compound; symmetry; system; functional; remark; result
AlZn5SeTe5; P1; close pair; DFT-r2SCAN; doubtful; pairwise interaction energy ΔE_int (positive = repulsive) -1.117 eV
trigonal ordered Ba0.25Ca0.75Al2; P3m1; Sc-on-Ca substitution (next to 12 Al, 3 Ba and 1 Ca), 1-in-9 replacement; vdW-DF-cx; doubtful: it includes the strain energy of another functional's geometry; energy of substitution 0.2 eV